First-principles data

r2SCAN+rVV10 run on amorphous Si44Te56 (remark: a learned potential made the glass) finished: constant-volume specific heat (harmonic approximation, 500 K) = 0.286 J/(g K), constant-volume specific heat (harmonic approximation, 600 K) = 0.290 J/(g K)
r²SCAN run on amorphous La2Si2O7, interstitial K, mean over sites, Fermi level at the valence band's top, against bcc K (remark: the same calculation in HSE06 failed its lab check; a learned potential made the glass) finished: formation energy in charge state +1 = -3.48 eV, formation energy in charge state 0 = 0.62 eV